Simulation summary

cubic Sc2O3 (space group Ia-3), Zr on Sc's site next to Zr on Sc's site, in its lowest form at each charge / DFT-HSE06 (remark: the supercell may bias an open shell's anisotropy; not checked against measurements) / change in formation energy at a hydrostatic volume change of -1.5% (charge -1, Fermi level at the valence band top) 146 meV / change in formation energy at a hydrostatic volume change of +1.5% (charge -1, Fermi level at the valence band top) -144 meV / change in formation energy at -2% biaxial strain in the (001) plane in the most favourable orientation (charge -1, Fermi level at the valence band top) 147 meV / change in formation energy at +2% biaxial strain in the (001) plane in the most favourable orientation (charge -1, Fermi level at the valence band top) -310 meV / change in formation energy at -1% strain under uniaxial stress along [110] in the most favourable orientation (charge -1, Fermi level at the valence band top) 3 meV / change in formation energy at +1% strain under uniaxial stress along [110] in the most favourable orientation (charge -1, Fermi level at the valence band top) -84 meV
monoclinic gallium(III) oxide, Zn_Ga–Ti_Ga center, in its lowest form at each charge / DFT-HSE06 (remark: the supercell may bias an open shell's anisotropy; not checked against measurements) / change in formation energy at a hydrostatic volume change of -1.5% (charge -1, Fermi level at the valence band top) 109 meV / change in formation energy at a hydrostatic volume change of +1.5% (charge -1, Fermi level at the valence band top) -109 meV / change in formation energy at -2% biaxial strain in the (001) plane (charge -1, Fermi level at the valence band top) 191 meV / change in formation energy at -1% strain under uniaxial stress along [100] (charge -1, Fermi level at the valence band top) 19 meV / change in formation energy at +1% strain under uniaxial stress along [100] (charge -1, Fermi level at the valence band top) -21 meV
diamond cubic silicon (space group No. 227), In_Si–In_Si center, in its lowest form at each charge / DFT-HSE06 / change in formation energy at a hydrostatic volume change of -1.5% (charge -1, Fermi level at the valence band top) 208 meV / change in formation energy at a hydrostatic volume change of +1.5% (charge -1, Fermi level at the valence band top) -205 meV / change in formation energy at -2% biaxial strain in the (001) plane in the most favourable orientation (charge -1, Fermi level at the valence band top) 223 meV / change in formation energy at +2% biaxial strain in the (001) plane in the most favourable orientation (charge -1, Fermi level at the valence band top) -537 meV / change in formation energy at -1% strain under uniaxial stress along [110] in the most favourable orientation (charge -1, Fermi level at the valence band top) -32 meV / change in formation energy at +1% strain under uniaxial stress along [110] in the most favourable orientation (charge -1, Fermi level at the valence band top) -154 meV
wurtzite gallium nitride, S_N–Ca_Ga center, in its lowest form at each charge / DFT-HSE06 (remark: not checked against measurements) / change in formation energy at a hydrostatic volume change of -1.5% (charge +1, Fermi level at the valence band top) 427 meV / change in formation energy at a hydrostatic volume change of +1.5% (charge +1, Fermi level at the valence band top) -418 meV / change in formation energy at -2% biaxial strain in the (001) plane (charge +1, Fermi level at the valence band top) 1092 meV / change in formation energy at +2% biaxial strain in the (001) plane (charge +1, Fermi level at the valence band top) -940 meV / change in formation energy at -1% strain under uniaxial stress along [100] in the most favourable orientation (charge +1, Fermi level at the valence band top) 214 meV / change in formation energy at +1% strain under uniaxial stress along [100] in the most favourable orientation (charge +1, Fermi level at the valence band top) -155 meV
4H-silicon carbide, Cl_C–B_Si center, in its lowest form at each charge / DFT-HSE06 (remark: not checked against measurements) / change in formation energy at a hydrostatic volume change of -1.5% (charge +1, Fermi level at the valence band top) 92 meV / change in formation energy at a hydrostatic volume change of +1.5% (charge +1, Fermi level at the valence band top) -94 meV / change in formation energy at -2% biaxial strain in the (001) plane (charge +1, Fermi level at the valence band top) 345 meV / change in formation energy at +2% biaxial strain in the (001) plane (charge +1, Fermi level at the valence band top) -243 meV / change in formation energy at -1% strain under uniaxial stress along [100] in the most favourable orientation (charge +1, Fermi level at the valence band top) 87 meV / change in formation energy at +1% strain under uniaxial stress along [100] in the most favourable orientation (charge +1, Fermi level at the valence band top) -56 meV
β-Si3N4 (space group P63/m), Ti on Si's site next to a vacancy of N, in its lowest form at each charge / DFT-HSE06 (remark: not checked against measurements) / change in formation energy at a hydrostatic volume change of -1.5% (charge -1, Fermi level at the valence band top) 70 meV / change in formation energy at a hydrostatic volume change of +1.5% (charge -1, Fermi level at the valence band top) -82 meV / change in formation energy at -2% biaxial strain in the (001) plane (charge -1, Fermi level at the valence band top) 43 meV / change in formation energy at +2% biaxial strain in the (001) plane (charge -1, Fermi level at the valence band top) -214 meV / change in formation energy at -1% strain under uniaxial stress along [100] in the most favourable orientation (charge -1, Fermi level at the valence band top) -30 meV / change in formation energy at +1% strain under uniaxial stress along [100] in the most favourable orientation (charge -1, Fermi level at the valence band top) -105 meV
hexagonal La2O3 (space group P-3m1), Y on La's site next to Y on La's site, in its lowest form at each charge / DFT-HSE06 (remark: the supercell may bias an open shell's anisotropy; not checked against measurements) / change in formation energy at a hydrostatic volume change of -1.5% (charge -1, Fermi level at the valence band top) -128 meV / change in formation energy at a hydrostatic volume change of +1.5% (charge -1, Fermi level at the valence band top) 113 meV / change in formation energy at -2% biaxial strain in the (001) plane (charge -1, Fermi level at the valence band top) -229 meV / change in formation energy at +2% biaxial strain in the (001) plane (charge -1, Fermi level at the valence band top) 16 meV / change in formation energy at -1% strain under uniaxial stress along [100] in the most favourable orientation (charge -1, Fermi level at the valence band top) -71 meV / change in formation energy at +1% strain under uniaxial stress along [100] in the most favourable orientation (charge -1, Fermi level at the valence band top) -20 meV
monoclinic ZrO2 (space group P21/c), Al on Zr's site next to N on O's site, in its lowest form at each charge / DFT-HSE06 (remark: not checked against measurements) / change in formation energy at a hydrostatic volume change of -1.5% (charge +2, Fermi level at the valence band top) -29 meV / change in formation energy at a hydrostatic volume change of +1.5% (charge +2, Fermi level at the valence band top) 4 meV / change in formation energy at -2% biaxial strain in the (001) plane (charge +2, Fermi level at the valence band top) -8 meV / change in formation energy at +2% biaxial strain in the (001) plane (charge +2, Fermi level at the valence band top) -168 meV / change in formation energy at -1% strain under uniaxial stress along [100] (charge +2, Fermi level at the valence band top) 30 meV / change in formation energy at +1% strain under uniaxial stress along [100] (charge +2, Fermi level at the valence band top) -40 meV
ZB indium phosphide, Cr_In, in its lowest form at each charge / DFT-HSE06 / change in formation energy at a hydrostatic volume change of -1.5% (charge 0) -74 meV / change in formation energy at a hydrostatic volume change of +1.5% (charge 0) 69 meV / change in formation energy at -2% biaxial strain in the (001) plane in the most favourable orientation (charge 0) -201 meV / change in formation energy at +2% biaxial strain in the (001) plane in the most favourable orientation (charge 0) 16 meV / change in formation energy at -1% strain under uniaxial stress along [110] in the most favourable orientation (charge 0) -36 meV / change in formation energy at +1% strain under uniaxial stress along [110] in the most favourable orientation (charge 0) -24 meV
gallium antimonide-I, Ga_Sb, in its lowest form at each charge / DFT-HSE06 (remark: the spin is unsure; it may have changed its form; not checked against measurements) / change in formation energy at a hydrostatic volume change of -1.5% (charge 0) -24 meV / change in formation energy at -2% biaxial strain in the (001) plane in the most favourable orientation (charge 0) -190 meV / change in formation energy at -1% strain under uniaxial stress along [110] in the most favourable orientation (charge 0) -89 meV
rhombohedral LaAlO3 (space group R-3c), Ca on La's site next to Hf on Al's site, in its lowest form at each charge / DFT-HSE06 (remark: rough, as the host's stress is far from linear; depends on the cell's size; not checked against measurements) / change in formation energy at a hydrostatic volume change of -1.5% (charge 0) 248 meV / change in formation energy at a hydrostatic volume change of +1.5% (charge 0) -237 meV / change in formation energy at -1% strain under uniaxial stress along [100] in the most favourable orientation (charge 0) 8 meV
calcium fluoride (CaF2) (space group No. 225), H_i–Na_Ca center, in its lowest form at each charge / DFT-HSE06 (remark: the supercell may bias an open shell's anisotropy; not checked against measurements) / change in formation energy at a hydrostatic volume change of -1.5% (charge +1, Fermi level at the valence band top) 59 meV / change in formation energy at a hydrostatic volume change of +1.5% (charge +1, Fermi level at the valence band top) -65 meV / change in formation energy at -2% biaxial strain in the (001) plane in the most favourable orientation (charge +1, Fermi level at the valence band top) 72 meV / change in formation energy at +2% biaxial strain in the (001) plane in the most favourable orientation (charge +1, Fermi level at the valence band top) -188 meV / change in formation energy at -1% strain under uniaxial stress along [110] in the most favourable orientation (charge +1, Fermi level at the valence band top) 6 meV / change in formation energy at +1% strain under uniaxial stress along [110] in the most favourable orientation (charge +1, Fermi level at the valence band top) -50 meV
diamond (carbon), Sn_C–Al_C center, in its lowest form at each charge / DFT-HSE06 / change in formation energy at a hydrostatic volume change of -1.5% (charge +1, Fermi level at the valence band top) 982 meV / change in formation energy at a hydrostatic volume change of +1.5% (charge +1, Fermi level at the valence band top) -959 meV / change in formation energy at -2% biaxial strain in the (001) plane in the most favourable orientation (charge +1, Fermi level at the valence band top) 2450 meV / change in formation energy at +2% biaxial strain in the (001) plane in the most favourable orientation (charge +1, Fermi level at the valence band top) -1995 meV / change in formation energy at -1% strain under uniaxial stress along [110] in the most favourable orientation (charge +1, Fermi level at the valence band top) 463 meV / change in formation energy at +1% strain under uniaxial stress along [110] in the most favourable orientation (charge +1, Fermi level at the valence band top) -646 meV
zinc blende gallium arsenide (space group No. 216), B_Ga–As_Ga center, in its lowest form at each charge / DFT-HSE06 / change in formation energy at a hydrostatic volume change of -1.5% (charge +1, Fermi level at the valence band top) -103 meV / change in formation energy at a hydrostatic volume change of +1.5% (charge +1, Fermi level at the valence band top) 98 meV / change in formation energy at -2% biaxial strain in the (001) plane in the most favourable orientation (charge +1, Fermi level at the valence band top) -112 meV / change in formation energy at +2% biaxial strain in the (001) plane in the most favourable orientation (charge +1, Fermi level at the valence band top) 238 meV / change in formation energy at -1% strain under uniaxial stress along [110] in the most favourable orientation (charge +1, Fermi level at the valence band top) -3 meV / change in formation energy at +1% strain under uniaxial stress along [110] in the most favourable orientation (charge +1, Fermi level at the valence band top) 24 meV
zinc blende ZnSe, Va_Zn–Va_Zn center, in its lowest form at each charge / DFT-HSE06 (remark: the pair may not be bound; not checked against measurements) / change in formation energy at a hydrostatic volume change of -1.5% (charge -4, Fermi level at the valence band top) -108 meV / change in formation energy at a hydrostatic volume change of +1.5% (charge -4, Fermi level at the valence band top) 74 meV / change in formation energy at -2% biaxial strain in the (001) plane in the most favourable orientation (charge -4, Fermi level at the valence band top) -401 meV / change in formation energy at +2% biaxial strain in the (001) plane in the most favourable orientation (charge -4, Fermi level at the valence band top) -344 meV / change in formation energy at -1% strain under uniaxial stress along [110] in the most favourable orientation (charge -4, Fermi level at the valence band top) -218 meV / change in formation energy at +1% strain under uniaxial stress along [110] in the most favourable orientation (charge -4, Fermi level at the valence band top) -82 meV
HZO (HfZrO4) (space group No. 7), Y_Zr–F_O center, an ordered alloy, in its lowest form at each charge / DFT-HSE06 (remark: not checked against measurements) / change in formation energy at a hydrostatic volume change of -1.5% (charge 0) 128 meV / change in formation energy at a hydrostatic volume change of +1.5% (charge 0) -124 meV / change in formation energy at -2% biaxial strain in the (001) plane (charge 0) 214 meV / change in formation energy at +2% biaxial strain in the (001) plane (charge 0) -193 meV / change in formation energy at -1% strain under uniaxial stress along [100] (charge 0) 33 meV / change in formation energy at +1% strain under uniaxial stress along [100] (charge 0) -31 meV